Calculated properties

[r2SCAN meta-GGA] ordered Ga0.75Al0.25P (P-43m, #215), substitutional Ir impurity at the Ga site (Ir_Ga), chemically ordered alloy: nearest-neighbour Ir–P distance, charge state +2 = 2.28 Å, off-center distance of the Ir dopant, charge state +2 = 0.02 Å, nearest-neighbour Ir–P distance, charge state +1 = 2.29 Å, off-center distance of the Ir dopant, charge state +1 = 0.08 Å